Computed values

[r²SCAN+rVV10] CoCp2 adsorbed on Si(110), with one H on each top Si atom, non-dissociative adsorption, θ = 0.80 nm⁻²: net Bader charge of the adsorbate = 0.05 e, vacuum energy level shift on adsorption = -0.28 eV, unsigned net spin moment of the adsorbate by Hirshfeld population analysis = 0.96 Bohr magnetons